First-principles data

| compound | space group | case | theory | remark | substitution energy [eV] |
|---|---|---|---|---|---|
| BeCdSi2As4 | I-4 | Au substituting for Cd, 1 in 4 | SCAN+rVV10 | - | 0.55 |
| chalcopyrite CuInSe2 | I-42d | iridium-for-indium substitution, 1 in 8 | r2SCAN | - | 2.86 |
| La2PtNi3As4 | C222 | cobalt-for-nickel substitution (5-fold site), 1 in 9 | HSE06 | - | 0.63 |
| BaMg8Al4 | I4/mmm | Cd substituting for Mg (10-fold site), 1 in 32 | HSE06 | - | -0.14 |
| Ba2BiNbO6 | C2/c | strontium-for-barium substitution (site 2 of 2), 1 in 8 | PBEsol | - | 0.11 |
| NbMoSi2C4 | P3m1 | Al substituting for Mo, 1 in 4 | HSE06 | - | -1.64 |
| hexagonal Ti5Si3 | - | platinum-for-silicon substitution, 1 in 12 | AM05 | doubtful: it includes the strain energy of another functional's geometry | 0.80 |
| Ag2CuSnS4 | I-4 | aluminum-for-tin substitution, 1 in 4 | PBEsol | - | -1.06 |
| Ti2Ag | I4/mmm | aluminum-for-titanium substitution, 1 in 18 | r2SCAN | - | -0.56 |
| Ti2Ni-type Hf2Pt | - | zirconium-for-hafnium substitution (14-fold site), 1 in 16 | r2SCAN | - | 0.06 |
| spinel ZnGa2O4 | Fd-3m | selenium-for-gallium substitution, 1 in 8 | MACE-MPA-0 (machine-learned potential) | - | 4.75 |
| Ba5CrN5 | C2/m | arsenic-for-nitrogen substitution (site 1 of 3), 1 in 20 | LDA | doubtful: it includes the strain energy of another functional's geometry | 0.43 |
| Ta2NbWS8 | P3m1 | Sb substituting for Ta (site 2 of 2), 1 in 6 | rVV10 | - | 4.44 |
| CrAs2 | Pnn2 | sulfur-for-arsenic substitution, 1 in 24 | r2SCAN | - | -0.74 |
| AlVO4 | Pnc2 | sulfur-for-oxygen substitution (next to 2 Al and 1 V), 1 in 16 | r2SCAN+D3(BJ)-ATM | doubtful: it includes the strain energy of another functional's geometry | 4.12 |
| Al6PAsSb4 | P1 | tin-for-aluminum substitution (site 6 of 6), 1 in 24 | r2SCAN | doubtful | 1.64 |
| YTl2InBr6 | R3 | cadmium-for-thallium substitution (site 2 of 2), 1 in 6 | SevenNet-l3i5 (machine-learned potential) | - | 1.28 |
| La2Au4Ga3Sb | P-4m2 | Sn substituting for Sb, 1 in 4 | PET-OMat-S (machine-learned potential) | - | -0.15 |
| In8GaSn6 | R-3 | cadmium-for-indium substitution (13-fold site), 1 in 16 | LDA | doubtful: it includes the strain energy of another functional's geometry | 0.12 |
| CuH3NCl | I2_13 | bromine-for-chlorine substitution, 1 in 8 | r2SCAN | - | 0.37 |
| MgLa2Zn3Ga4 | C222 | Sn substituting for Ga (site 2 of 3), 1 in 12 | PBEsol | - | 0.16 |
| L12 PdCu3 | Pm-3m | Ir substituting for Cu, 1 in 24 | HSE06 | doubtful: it includes the strain energy of another functional's geometry | 1.25 |
| cubic BaNbO3 | - | chlorine-for-oxygen substitution, 1 in 24 | r2SCAN | - | 4.69 |
| In2GaP2As | I-4m2 | magnesium-for-gallium substitution, 1 in 5 | r2SCAN+D3(BJ)-ATM | - | 0.22 |
| Zr4AuAs | P4/mcc | Nb substituting for Zr, 1 in 16 | PET-MAD-S 1.6 (machine-learned potential) | - | 0.76 |
| Ba5Sr4Ca4 | P-1 | yttrium-for-strontium substitution, 1 in 8 | PBEsol | - | 0.69 |
| CsBeBr3 | C2/m | Se substituting for Br (5-fold site), 1 in 24 | HSE06 | - | 2.39 |
| L12 TiIr3 | Pm-3m | Pt substituting for Ti, 1 in 8 | HSE06 | - | 4.31 |
| HgTe | F-43m | Sn substituting for Te, 1 in 16 | LAK | doubtful | 1.33 |
| SrLa2AlO | P2/m | boron-for-oxygen substitution, 1 in 6 | r2SCAN+D4 | - | 7.35 |
| Sc2Ge | P4/nmm | Bi substituting for Ge, 1 in 8 | optB88-vdW | doubtful: it includes the strain energy of another functional's geometry | 0.43 |
| Ca2Ru2O7 | I41/amd | As substituting for Ru, 1 in 8 | PBEsol | - | -0.72 |